an extra Ni atom in amorphous WO3, charge +3, mean over cells' lowest sites by DFT (r2SCAN) (remark: a learned potential made the glass; charge or spin leaves the guest in some cells) → q_Bader(Ni) 1.50 e, net spin magnetization 3 Bohr magnetons
Ta5N6 (space group P63/mcm), Ni migration by the interstitial mechanism by DFT (r2SCAN) → nickel Bader net charge in the minimum-energy state 0.49 e, magnetic moment of Ni in the lowest-energy state 0 Bohr magnetons, ground-state relaxation volume 5.2 Å^3, shortest Ni-N distance in the lowest-energy state 1.90 Å
extra Ni atom in FSG dielectric (SiOF) (7% F), q = -1, ensemble mean over amorphous models, lowest-energy site in each by DFT (r2SCAN) (remark: the glass is a bond-switching model) → q_Bader(Ni) 0.25 e, net spin magnetization 1 Bohr magnetons